| Formula | Space group | System | Functional | Remark | Formation enthalpy [eV] |
|---|---|---|---|---|---|
| hexagonal CaAl2Si2 | P63/mmc, hexagonal | neutral V_Si center, 30-atom cell, chemical potentials of the pure elements | MS0 | doubtful: it includes the strain energy of another functional's geometry | 1.88 |
| tetragonal V4Fe3Co | P4/mmm, tetragonal | neutral Vac_Co center, 32-atom cell, chemical potentials of the pure elements | r2SCAN | doubtful | 2.24 |
| rhombohedral PbBi2S4 | R-3m, rhombohedral | neutral Pb_Bi center, 28-atom cell, chemical potentials of the pure elements | r2SCAN+rVV10 | - | 0.40 |
| Hf6PtIn2 | P-62m | neutral Pt-on-In antisite, 27-atom cell, from the pure elements | MACE-MPA-0 (machine-learned potential) | - | -1.66 |
| HfRh4NiZn2 | P4/mmm | neutral Zn-on-Rh antisite, 32-atom cell, from the pure elements | PBEsol | - | 0.39 |
| tetragonal Zr2TiC3 | I4/mmm, tetragonal | neutral V_Zr center, 30-atom cell, chemical potentials of the pure elements | MACE-MPA-0 (machine-learned potential) | - | 8.02 |
| triclinic HfZr2Pd4As4 | P1, triclinic | neutral Zr_i center, 33-atom cell, chemical potentials of the pure elements | r2SCAN+SOC | doubtful: it includes the strain energy of another functional's geometry | -1.63 |
| InGa4P2Sb3 | R3m | neutral Ga vacancy (site 1 of 4), 30-atom cell, from the pure elements | MS0 | doubtful: it includes the strain energy of another functional's geometry | 1.97 |
| ScAlCl6 | R3 | neutral Cl vacancy (site 2 of 2), 32-atom cell, from the pure elements | r2SCAN+D3(BJ) | - | 4.36 |
| orthorhombic Fr2TlTaO4 | Imm2, orthorhombic | neutral V_Tl center, 32-atom cell, chemical potentials of the pure elements | r2SCAN | - | 1.93 |
| Au4In | C2/m | neutral N interstitial, 30-atom cell, In-rich | r2SCAN | - | 2.95 |
| tetragonal Ca2RuRh3Si4 | P-4m2, tetragonal | neutral Rh_i center, 30-atom cell, chemical potentials of the pure elements | SCAN | doubtful: it includes the strain energy of another functional's geometry | 1.00 |
| Ba2AgZn4Ge3 | P-4m2 | neutral Zn vacancy (site 2 of 3), 40-atom cell, from the pure elements | rev-vdW-DF2 | doubtful: it includes the strain energy of another functional's geometry | 0.71 |
| ZrVF6 | I4/mmm | neutral Zr vacancy, 32-atom cell, from the pure elements | PBEsol | doubtful | 6.81 |
| tetragonal Mg2Au2Ag | P4/mbm, tetragonal | neutral Mg_Ag center, 30-atom cell, chemical potentials of the pure elements | vdW-DF2 | - | -0.63 |
| monoclinic Y6Si2PTe3 | C2/m, monoclinic | neutral V_Si center, 36-atom cell, chemical potentials of the pure elements | PET-OMAD-S (machine-learned potential) | - | 2.27 |